Calculated properties

With rVV10, we obtain for CTe₂ (carbon ditelluride) [P4₂/mnm] an E_f of 1.10 eV per atom. With PET-OMat-S (machine-learned potential), we obtain for Co3Al [P4/mmm] an E_f of -0.22 eV per atom. Calculations on Bi2 La1 [Cmmm] with DFT-PBEsol yield an E_f of -0.77 eV per atom. Calculations on LiSr2AgO4 [P4/mmm] with RPA@r²SCAN (remark: doubtful: it includes the strain energy of another functional's geometry) yield an E_f of -2.01 eV per atom. With DFT (r2SCAN), we obtain for Ca6 Cr1 O7 S1 [F-43m] an E_f of -2.73 eV per atom. Calculations on Se4 Sn3 [C2/m] with OFR2 (remark: doubtful: it includes the strain energy of another functional's geometry) yield an E_f of -0.37 eV per atom. With SCAN, we obtain for C1 Lu2 N2 O2 [P6₃/mmc] an E_f of -2.41 eV per atom. Calculations on Cd4 Se2 Sn1 Te3 [R-3m] with optPBE-vdW yield an E_f of -0.37 eV per atom.